Simulation summary

crystal & symmetry & theory & high-frequency dielectric constant ε∞ (r2SCAN) \\
\hline
NaSbSe2 & R-3m, no. 166 & DFT (r2SCAN) & 10.73 \\